First-principles data

MACE-MPA-0 (machine-learned potential) gives Hf1 O5 Sc2 (Cmc2<sub>1</sub>, no. 36) (uniaxial strain ε = -3.6% along [100]) a strain-induced change in total energy of 9.875 meV atom⁻¹ and a uniaxial stress (tension positive) of -6.253 GPa.
rVV10 predicts that Ge2InSbTe5 (P3m1) (-1.5% uniaxial strain along [1-100]) has an atomic volume of 31.4 A^3/atom.
MACE-MPA-0 (machine-learned potential) predicts that C2 Ge1 Si3 (P3m1, no. 156) has a formation energy from the elements of 0.04 eV per atom.
PET-OMAD-S (machine-learned potential) gives Ge4 Se3 Sn1 Te2 (R3m, no. 160) an elastic stiffness c44 of 31.48 GPa, a ν (Hill average) of 0.267, a v<sub>L</sub> (polycrystal) of 3.419 km s⁻¹, an isotropic aggregate V<sub>S</sub> of 1.929 km s⁻¹ and a θ<sub>D</sub> from the mean sound velocity of 220.1 K.
PET-MAD-S 1.6 (machine-learned potential) predicts that K3W4O12 (Im-3m) (+1% uniaxial strain along [001]) has an atomic volume of 12.5 A^3/atom.
DFT (r2SCAN) gives O4 V1 W1 (I-4m2, no. 119) (under an applied pressure of 5 GPa) a N(E) within ~0.2 eV of E<sub>F</sub> of 0.314 states/eV per atom.
PBE+U gives Cu3 Fe1 Ni2 O6 (C2/m, no. 12) an a of 5.252 Å, a unit cell dimension b of 9.090 Å, a lattice parameter c of 5.976 Å and a lattice angle β of the conventional cell of 107.1 °.
DFT (LDA) predicts that Br1 P1 Ru2 S2 (P2<sub>1</sub>, no. 4) has an a of 5.701 Å, a unit cell dimension b of 5.669 Å, a lattice parameter c of 5.751 Å, a theoretical density of 6.740 g/cc, an average nearest-neighbour interatomic distance of 2.251 Å and a lattice angle β of the conventional cell of 91.22 °.
PBE+D3 gives CuCNSe (R3m) a hole effective mass (harmonic mean over directions) of 0.490 mₑ.
EAM (force field) predicts that Al1 Co6 Mo1 (P-6m2, no. 187) (under biaxial strain of +0.8% in the (11-20) plane) has an atomic volume of 12.4 A^3/atom.
DFT-PBEsol predicts that Sr2ZrTiO6 (I4/m) (-0.5% uniaxial strain along [001]) has an atomic volume of 12.7 A^3/atom.
B3LYP predicts that Ca1 O3 Ti1 (Pm-3m, no. 221) (in the unit cell of PbTiO<sub>3</sub>) has a calculated electronic band gap of 3.61 eV. When Ca1 O3 Ti1 (Pnma) is measured, the band gap is 3.4 eV (n-type).
hybrid DFT (HSE06) predicts that tetragonal PbTiO<sub>3</sub> (P4mm, no. 99) (uniaxial strain ε = +3% along [001]) has a calculated minimum direct energy gap of 3.990 eV.
DFT (r2SCAN) gives Al2 Ga3 In1 N6 (Cm, no. 8) (under biaxial strain of +1% in the (001) plane) an electron effective mass m* of 0.21 mₑ.
RPBE predicts that cubic BaMoO<sub>3</sub> has a formation energy from the elements of -2.42 eV per atom. As measured, it has a formation enthalpy of -289 kcal/mol (298 K).
GLLB-SC predicts that zinc-blende GaP (F-43m) (-2% biaxial strain in the (110) plane) has a hole effective mass (harmonic mean over directions) of 0.251 mₑ. When unstrained GaP (F-43m) is measured, the hole mass is 0.67 m_e (300 K).